Simulation summary

Crystal & Space group & Theory & Remark & Result \\
\hline
tetragonal mercuric oxide & - & DFT (PBEsol) & doubtful & lattice constant c 4.801 Å; mean distance to the nearest neighbour 2.400 Å \\
Au₂MgSe₄Si & No. 121 & DFT (PBEsol) & doubtful & lattice constant c 11.48 Å \\